dissociative electron attachment to gas-phase SO2Cl2 yielding O⁻ and SOCl2; r²SCAN-D4//ωB97X-D3(BJ) (remark: not checked against measurements); thermodynamic energy threshold E_thr at 0 K: 2.60 eV
gas-phase dissociative ionization e⁻ + RhCp(CO)(CNMe) → RhCp(CNMe)⁺ + CO + 2 e⁻, CNMe: methyl isocyanide; B2GP-PLYP-D3(BJ)//ωB97X-D3(BJ) (remark: not checked against measurements); thermodynamic energy threshold E_thr at 0 K: 8.57 eV
gas-phase ion-pair formation e⁻ + TeMe(SiH3) → TeMe⁻ + SiH3⁺ + e⁻; r²SCAN-D4//ωB97X-D3(BJ) (remark: not checked against measurements); thermodynamic energy threshold E_thr at 0 K: 9.20 eV
formation of the B(NH2)2⁺/Cl⁻ ion pair in electron collisions with free BCl(NH2)2 molecules; PBE0-D3(BJ)//ωB97X-D3(BJ) (remark: not checked against measurements); thermodynamic energy threshold E_thr at 0 K: 7.59 eV
gas-phase dissociative electron attachment e⁻ + WMe → W + CH3⁻; B2GP-PLYP-D3(BJ)//ωB97X-D3(BJ) (remark: not checked against measurements; a ground state's spin is unsure); thermodynamic energy threshold E_thr at 0 K: 2.80 eV
the gas-phase dissociative electron attachment e⁻ + WEtF5 → WEtF4 + F⁻; ωB97M-V//ωB97X-D3(BJ) (remark: not checked against measurements); thermodynamic energy threshold E_thr at 0 K: 0.83 eV
gas-phase dissociative ionization e⁻ + SnCl(OEt) → Sn(OEt)⁺ + Cl + 2 e⁻; PBE0-D3(BJ)//ωB97X-D3(BJ) (remark: not checked against measurements); thermodynamic energy threshold E_thr at 0 K: 10.54 eV
the gas-phase ion-pair formation e⁻ + PCl4 → PCl3⁺ + Cl⁻ + e⁻; PBE0-D3(BJ)//ωB97X-D3(BJ) (remark: not checked against measurements); thermodynamic energy threshold E_thr at 0 K: 7.21 eV
the gas-phase dissociative ionization e⁻ + AgH → Ag⁺ + H + 2 e⁻; r²SCAN-D4//ωB97X-D3(BJ) (remark: not checked against measurements); thermodynamic energy threshold E_thr at 0 K: 10.12 eV
the gas-phase dissociative ionization e⁻ + TaMeCl3 → TaMeCl2 + Cl⁺ + 2 e⁻; CCSD(T)//ωB97X-D3(BJ) (remark: not checked against measurements; a ground state's spin is unsure); thermodynamic energy threshold E_thr at 0 K: 17.48 eV
ion-pair process e⁻ + Mo(CO)(NH3) → [Mo(CO)]⁻ + [NH3]⁺ + e⁻ (gas phase); B2GP-PLYP-D3(BJ)//ωB97X-D3(BJ) (remark: not checked against measurements; a ground state's spin is unsure); thermodynamic energy threshold E_thr at 0 K: 10.44 eV
SnCl⁺ + NH2⁻ channel in the electron-impact ion-pair dissociation of gas-phase SnCl(NH2); ωB97M-V//ωB97X-D3(BJ) (remark: not checked against measurements); thermodynamic energy threshold E_thr at 0 K: 9.73 eV
gas-phase dissociative electron attachment e⁻ + PH2(NHMe) → PH2⁻ + NHMe; ωB97M-V//ωB97X-D3(BJ) (remark: not checked against measurements); thermodynamic energy threshold E_thr at 0 K: 1.86 eV
the gas-phase dissociative electron attachment e⁻ + PdOF → PdO + F⁻; CCSD(T)//ωB97X-D3(BJ) (remark: not checked against measurements); thermodynamic energy threshold E_thr at 0 K: 0.57 eV
the gas-phase dissociative ionization e⁻ + InH2(NEtMe) → InH(NEtMe)⁺ + H + 2 e⁻; ωB97M-V//ωB97X-D3(BJ) (remark: not checked against measurements); thermodynamic energy threshold E_thr at 0 K: 9.29 eV
formation of the BiF⁺/F⁻ ion pair in electron collisions with free BiF2 molecules; PBE0-D3(BJ)//ωB97X-D3(BJ) (remark: not checked against measurements); thermodynamic energy threshold E_thr at 0 K: 8.92 eV
dissociative electron attachment to gas-phase MoO3 yielding O⁻ and MoO2; B2GP-PLYP-D3(BJ)//ωB97X-D3(BJ) (remark: not checked against measurements); thermodynamic energy threshold E_thr at 0 K: 4.75 eV
dissociative electron attachment to gas-phase GeCl3I yielding I⁻ and GeCl3; ωB97M-V//ωB97X-D3(BJ) (remark: not checked against measurements); thermodynamic energy threshold E_thr at 0 K: -0.50 eV
gas-phase dissociative ionization e⁻ + ReMe → Re + CH3⁺ + 2 e⁻; B2GP-PLYP-D3(BJ)//ωB97X-D3(BJ) (remark: not checked against measurements); thermodynamic energy threshold E_thr at 0 K: 11.84 eV
gas-phase electron-impact dissociative ionization YOCl + e⁻ → O⁺ + YCl + 2e⁻; B2GP-PLYP-D3(BJ)//ωB97X-D3(BJ) (remark: not checked against measurements); thermodynamic energy threshold E_thr at 0 K: 20.23 eV
gas-phase electron-impact dissociative ionization e + GaH(OH) → GaH⁺ + OH + 2e; ωB97M-V//ωB97X-D3(BJ) (remark: not checked against measurements); thermodynamic energy threshold E_thr at 0 K: 11.30 eV
ionizing electron–S(OH)2 collision producing S(OH) + OH⁺ + 2e in the gas phase; PBE0-D3(BJ)//ωB97X-D3(BJ) (remark: not checked against measurements); thermodynamic energy threshold E_thr at 0 K: 16.03 eV
gas-phase DEA channel AuCl(CO) + e⁻ → AuCl⁻ + CO; CCSD(T)//ωB97X-D3(BJ) (remark: not checked against measurements); thermodynamic energy threshold E_thr at 0 K: 0.12 eV
the gas-phase dissociative ionization e⁻ + BBr3(NCMe) → BBr3 + MeCN⁺ + 2 e⁻, NCMe: acetonitrile; r²SCAN-D4//ωB97X-D3(BJ) (remark: not checked against measurements); thermodynamic energy threshold E_thr at 0 K: 12.17 eV
gas-phase dissociative electron attachment e⁻ + RhMeCl → RhMe + Cl⁻; PBE0-D3(BJ)//ωB97X-D3(BJ) (remark: not checked against measurements; a ground state's spin is unsure); thermodynamic energy threshold E_thr at 0 K: -0.21 eV
gas-phase electron-impact dissociative ionization CH2FCF3 + e⁻ → F⁺ + CH2FCF2 + 2e⁻, parent molecule: 1,1,1,2-tetrafluoroethane; B2GP-PLYP-D3(BJ)//ωB97X-D3(BJ) (remark: this method's mean absolute error is over its lab check's limit); thermodynamic energy threshold E_thr at 0 K: 22.63 eV
gas-phase dissociative ionization e⁻ + SiCpCl → SiCp + Cl⁺ + 2 e⁻; ωB97M-V//ωB97X-D3(BJ) (remark: not checked against measurements); thermodynamic energy threshold E_thr at 0 K: 17.60 eV
dissociative electron attachment to gas-phase NiI(NH2) yielding I⁻ and Ni(NH2); ωB97M-V//ωB97X-D3(BJ) (remark: not checked against measurements); thermodynamic energy threshold E_thr at 0 K: -0.02 eV
gas-phase DEA channel CF3OCH3 + e⁻ → CF3O⁻ + CH3, parent molecule: methyl trifluoromethyl ether; B2GP-PLYP-D3(BJ)//ωB97X-D3(BJ) (remark: not checked against measurements); thermodynamic energy threshold E_thr at 0 K: -0.45 eV
the gas-phase ion-pair formation e⁻ + AlCl(OSiH3) → AlCl⁺ + SiH3O⁻ + e⁻; CCSD(T)//ωB97X-D3(BJ) (remark: not checked against measurements); thermodynamic energy threshold E_thr at 0 K: 9.73 eV
dissociative electron attachment to gas-phase GeFI yielding F⁻ and GeI; CCSD(T)//ωB97X-D3(BJ) (remark: not checked against measurements); thermodynamic energy threshold E_thr at 0 K: 1.92 eV
gas-phase electron–TiI2 collision process yielding the TiI⁺ fragment ion, a neutral I atom and 2 free electrons; PBE0-D3(BJ)//ωB97X-D3(BJ) (remark: not checked against measurements; includes a large, rough spin-orbit shift); thermodynamic energy threshold E_thr at 0 K: 10.44 eV